Computed values

Crystal; Space group; System; Method; Peak power factor with electrons at 300 K for 10 fs [μW/(cm K²)]; Peak power factor with holes at 300 K for 10 fs [μW/(cm K²)]
TlCuSb2Te4; Cmc21; temperature: 300, doping: 20; a relaxation time of 10 fs in r²SCAN with spin-orbit coupling; 4.6; 9.7